DFT results

Q: What does r2SCAN+U give for Ni$_3$(AsO$_4$)$_2$ (Cmce)?
A: The fraction of the positive contribution to thermal expansion canceled by modes with negative Grüneisen parameters at 300 K (r2SCAN+U) is 0.00 % and the mean linear CTE at 300 K (r2SCAN+U, full QHA) is 7.5 ×10⁻⁶ K⁻¹.

Q: What does r2SCAN+U+rVV10 give for NaMn$_3$Br$_8$ (C2/m)?
A: The fraction of the positive contribution to thermal expansion canceled by modes with negative Grüneisen parameters at 300 K (r2SCAN+U) is 0.00 %, the mean linear CTE at 300 K (r2SCAN+U, full QHA) is 43.7 ×10⁻⁶ K⁻¹ and the Young's modulus × (mean linear CTE at 300 K, r2SCAN+U+vdW)² is 21.0 J/(m³ K²).